## Ru3Ni2Cu [P4mm], biaxial ε_∥ = -2.25%, (001) plane
LAK results
DOS within ~0.2 eV of E_F: 1.151 states/eV per atom

## Tl4MnSnF12 [R-3m], at 6 GPa
DFT-PBEsol results
mean atomic volume: 14.6 Å^3/atom

## AsS2 [Pa-3]
DFT (LDA) results
DOS within ~0.4 eV of E_F: 0.699 states/eV per atom

## rutile VO2 [P42/mnm], spins up-up-down-down
DFT-PBEsol results
calculated electronic band gap: 0.00 eV
experiment: VO2 (P21/c): optical gap 0.6 eV (threshold of d-d transitions, optical absorption)

## CaHgAs [C2/m]
PBEsol+D3 results
remark: doubtful: the gap is so narrow that the bands may be inverted
hole effective mass (harmonic mean over directions): 0.231 m0

## Co2HfGe2 [I4/mmm]
MN12-SX results
DOS within ~0.2 eV of E_F: 0.284 states/eV per atom

## Li2TlAsS4 [I-42m]
DFT-PBEsol results
arithmetic mean of the Voigt and Reuss shear moduli: 14.27 GPa
Young's modulus (Voigt–Reuss–Hill average): 37.14 GPa
elastic constant C11: 61.17 GPa
elastic constant C12: 33.28 GPa
elastic constant C13: 19.30 GPa

## AgScSiSe4 [I-4]
DFT-r2SCAN results
formation enthalpy: -0.85 eV/atom

## In2S [Fmm2]
DFT-PBEsol results
mean atomic volume: 24.3 Å^3/atom

## La2Hg6SiGe [Amm2]
SG4 results
remark: doubtful: it includes the strain energy of another functional's geometry
formation enthalpy: -0.38 eV/atom

## KNa2YCl6 [R3], -3% biaxial strain in the (0001) plane
MVS results
calculated electronic band gap: 6.23 eV

## La2ScGaO6 [C2/m]
DFT (LDA) results
hole effective mass (harmonic mean over directions): 1.231 m0